Calculated properties

crystal  symmetry  case  functional  remark  result
amorphous 1:1:2 indium-gallium-zinc oxide  -  O atom (neighbours Ga at 1.81 Å (which has 4 O), Zn at 2.04 Å (4 O), Zn at 2.14 Å (4 O), In at 2.15 Å (6 O); 2.49 Å from the defect) at interstitial H (charge -1; as H on metal; nearest metals Zn at 1.7 Å, Zn at 1.7 Å, Ga at 2.5 Å, Zn at 3.0 Å and Ga at 3.2 Å)  LAK ΔSCF on r2SCAN geometries  not checked against measurements; a learned potential made the glass; usually not the lowest form at this charge; without the cell's charged background, about 0.2 eV higher per unit of positive charge  oxygen 1s core-level binding energy minus its mean value in the film without defects -0.18 eV
PO* on Si-terminated PtSi(011) (setting with b < a < c)  -  -  optB88-vdW//rev-vdW-DF2  the same calculation in rev-vdW-DF2 missed its lab check  formation energy w.r.t. H2O(g) + PH3(g) + H2(g) -1.29 eV
cubic indium monoarsenide  F-43m  fluorine-on-arsenic substitution (F_{As}), neutral, off-site F, vacancy–interstitial-like, defect concentration 1×10²⁰ cm⁻³  r2SCAN + T-matrix and Boltzmann transport  this method missed its lab check; the host's gap nearly or wholly closes in this functional; rough, as a distortion around the defect is nearly unstable  mean phonon-defect scattering rate τ⁻¹ at a frequency of 0.5 THz 0.67 ns⁻¹; mean phonon-defect scattering rate τ⁻¹ at a frequency of 1 THz 45 ns⁻¹; mean phonon-defect scattering rate τ⁻¹ at a frequency of 1.5 THz 54 ns⁻¹; mean phonon-defect scattering rate τ⁻¹ at a frequency of 2 THz 75 ns⁻¹
dried amorphous SiO2, with strained, exposed Si and 1.4 free OH per nm²  -  C atom (in C6H16HfN2; bonded to 3 H and C; one of 2 alike) of reacted Hf(NEtMe)4 (split into C6H16HfN2 (on O and Si) and 2 × C3H8N (on Si)), coverage 0.69 per nm²  r2SCAN+rVV10  one small patch, and a learned potential made the glass; the surface is metastable, as it has a lower form; other products may be lower  shortest C-H bond distance 1.08 Å; max. C-H bond distance 1.09 Å; C–C bond length 1.52 Å; vertical position with respect to the top non-H surface atom prior to adsorption 1.0 Å
the reaction CHCCHC* → CCHCC* + H* on Ir(211)  -  -  RPBE//rev-vdW-DF2  not checked against measurements  energy change of the surface reaction, each species adsorbed on its own 0.18 eV
OH⁺ + Ag + 2e⁻ fragmentation channel of gas-phase Ag(OH) under electron ionization  -  -  PBE0-D3(BJ)//ωB97X-D3(BJ)  not checked against measurements  thermochemical threshold at 0 K 15.14 eV
amorphous 4:2:3 indium-gallium-zinc oxide  -  O atom (bonded to 1 In, 1 Ga and 2 Zn; 3.60 Å from the defect) at interstitial H (charge -1; as a hydroxyl; nearest metals In at 2.4 Å, In at 2.5 Å, Ga at 2.9 Å, Ga at 2.9 Å and In at 3.1 Å)  LAK on r2SCAN geometries  such values missed their lab check; a learned potential made the glass; it may ionize in a larger cell; metals trap two of the electrons, and in HSE06 such forms are almost never as stable as charge +1; includes a lasting rearrangement of the glass  nuclear quadrupole coupling constant C_Q of ¹⁷O -2.57 MHz
beta-gallium sesquioxide  C2/m  nitrogen–nitrogen defect pair (N_{O}–N_{O}), charge +2, on the O site with 3 Ga at 1.84 to 1.94 Å, atom: N with 1 N at 1.25 Å and 2 Ga at 1.99 to 2.18 Å, part of the defect  PBEsol ΔSCF on r2SCAN geometries  such values missed their lab check; less sure, as charge may have moved towards the hole  N 1s core-level shift with respect to N_O in the -1 charge state 4.46 eV
gaseous MoO(acac)⁺  -  triplet, cation of: (acetylacetonato)oxomolybdenum  r2SCAN-D4//ωB97X-D3(BJ)  the singlet is spin-contaminated, so the true gap may differ much  ΔE_elec(singlet − triplet) 0.18 eV
amorphous InGaZnO4 of low density (5.24 g/cm³)  -  In atom (with a share of the trapped electrons; neighbours O at 2.15, 2.23 and 2.40 Å; nearest metal Zn at 2.63 Å; 3.1 Å from the defect) at interstitial H (charge -1; as a hydroxyl; nearest metals Zn at 2.4 Å, Zn at 2.5 Å, Zn at 2.6 Å, In at 3.1 Å and Ga at 3.3 Å)  DFT (r2SCAN)  not checked against measurements; a learned potential made the glass; metals trap two of the electrons, and in HSE06 such forms are almost never as stable as charge +1; includes a lasting rearrangement of the glass; without the cell's charged background, about 0.2 eV higher per unit of positive charge; with the core hole its sign may differ  In 1s BE shift (initial state only) vs. mean In BE of the defect-free film 0.41 eV; initial-state contribution to the In 1s binding energy shift, referenced to the same atom with no defect present 0.60 eV
AlN (wurtzite), Sc content 33.3% of cation sites  -  (0001) film, +3% epitaxial strain, one Al32Sc16N48 SQS supercell, single-domain state  DFT (LDA)  not checked against measurements; functionals disagree widely  e33 4.47 C/m2
pristine Rh(111)  -  C atom (bonded to H and 2 C, and to Rh of the surface; one of 3 alike) of intact adsorbed pyridine, surface concentration Γ = 1.01 nm⁻²  r2SCAN ΔSCF on r2SCAN+rVV10 geometries  not checked against measurements  core-level C 1s binding-energy shift (relative to C bonded to H and 2 C in gaseous pyridine, 1.39 and 1.39 Å from its heavy neighbours, after adding the adsorbate-free surface's work function) -1.40 eV; initial-state part of the C 1s shift (relative to C bonded to H and 2 C in gaseous pyridine, 1.39 and 1.39 Å from its heavy neighbours, after adding the adsorbate-free surface's work function) 1.55 eV; final-state (screening) part of the C 1s shift (relative to C bonded to H and 2 C in gaseous pyridine, 1.39 and 1.39 Å from its heavy neighbours, after adding the adsorbate-free surface's work function) -2.95 eV
theta-Al2O3  C2/m  Si on Al's site next to a vacancy of O, in its lowest form at each charge  hybrid DFT (HSE06)  not checked against measurements  minimum eigenvalue of the elastic dipole tensor P(q = +1), electron chemical potential at the VBM (positive for a defect that expands the host) -10.2 eV; P2 (principal elastic dipole components ordered P1 ≤ P2 ≤ P3, positive = expansive), q = +1, EF = E_VBM -6.1 eV; largest principal elastic dipole component, q = +1, Fermi level referenced to and set at the VBM (positive sign for lattice dilation) 1.7 eV
free-standing HfO2 slab (parent phase: polar orthorhombic Pca21, orientation: (010), cation layers: 6)  -  top and bottom surfaces each losing 2 O per 26 Å² cell and gaining 2 F per O lost, polar direction c  one-shot HSE06 on r2SCAN+rVV10 orbitals and geometries  not checked against measurements; the k-mesh can miss a band edge  average bulk-based EA of the two surfaces 2.16 eV
SiH3N(CH3)2* dissociation to SiH2N(CH3)2* + H* over Si-terminated TiSi(210) (lattice constants b < c < a)  -  -  RPBE//rev-vdW-DF2  -  activation barrier relative to the adsorbed reactant 0.08 eV; ETS − E(gas-phase reactant) -0.33 eV
bond scission of adsorbed OOH that gives OH* and O* on tungsten (110)  -  -  rev-vdW-DF2  the saddle is mainly another motion than the bond's breaking  O–O distance at the transition state (breaking bond) 1.47 Å; abs(ν_imag) at the TS, rigid slab 31 cm^-1; net Bader charge on the adsorbate in the activated complex -0.60 e; ZPE(TS) − ZPE(reactant state) 0.00 eV
rock salt titanium(IV) carbide  -  nickel-on-titanium substitution (Ni_{Ti})  DFT-PBEsol  not checked against measurements  ΔEf at a hydrostatic volume change ΔV/V0 = -1.5% -74 meV; ΔEf at a hydrostatic volume change ΔV/V0 = +1.5% 70 meV; ΔEf at -2% biaxial strain in the (001) plane -167 meV; ΔEf at +2% biaxial strain in the (001) plane 130 meV; change in defect formation energy at -1% strain under uniaxial stress along [100] -32 meV; change in defect formation energy at +1% strain under uniaxial stress along [100] 28 meV
amorphous In-Ga-Zn oxide (In:Ga:Zn = 2:1:1)  -  Ga atom (bonded to 4 O at 1.83 to 1.87 Å), defect-free, quenched sample 1  r2SCAN with semicore states  such values missed their lab check; a learned potential made the glass  gallium-71 quadrupolar coupling C_Q 15.3 MHz
random substitutional bcc Mo0.917Ti0.083 alloy at the midpoint of the (110) GSFE curve for slip vector 1/2[1-11]  -  no segregation  DFT (r2SCAN)  not checked against measurements  generalised stacking fault energy 1611 mJ/m²
the reactant complex of the gas-phase addition MoO2F2 + HCHO → Mo(HCOO)(OH)F2  -  singlet  ωB97X-D3(BJ)  -  entropy relative to the separated reactants at 298 K and 1 bar -145.1 J/(mol K); internuclear distance R(Mo–O) of the additional bond between the two reactant fragments 2.34 Å; Mayer bond order of the extra molybdenum–oxygen bond connecting the two reactant fragments 0.27; Hirshfeld group charge Q of the atoms originating from the first reactant -0.21 e
anatase TiO2 with 2 Zn for Ti and 4 Ta for Ti in 12 formula units  -  lowest arrangement found, stress-free, space group P-1  DFT-PBEsol  not checked against measurements  minimum Γ-point optical phonon wavenumber (36-atom cell, without LO/TO splitting) 70 cm^-1; Gamma-point frequency of the top optical branch (36-atom cell, nonanalytic term omitted) 869 cm^-1
B–O bond cleavage in BF2-OSi(OH)3 (a borosilicate glass cluster model) by OH⁻ in aqueous solution  -  3 added explicit waters, c(etchant) = 1 mol/L, along the associative path  ωB97M-V/C-PCM//B3LYP-D4  this method missed its lab check; the change with temperature is unreliable; rough, as its top isn't a saddle  log10 of the Eyring rate constant per bond (s⁻¹) at 80 °C and 1 M etchant -2.1
CHOH* on the Mo/N-terminated β-Mo2N(001) surface  -  -  optB88-vdW//rev-vdW-DF2  the same calculation in rev-vdW-DF2 missed its lab check; the program warned about an electronic state; some starts fell apart, so it may be short-lived  formation energy w.r.t. CH4(g) + H2O(g) + H2(g) 1.01 eV
aqueous-phase displacement of H2O from the [Co(H2O)6]²⁺ ion by F⁻ to form [CoF(H2O)5]⁺  -  -  LC-ωPBE-D3(BJ)/SMD//B3LYP-D4 with no outer waters  the same calculation in ωB97M-V/SMD missed its lab check; the method's mean absolute error on like measurements is 8.8 log units  decadic logarithm of the complexation constant at 25 °C 12.8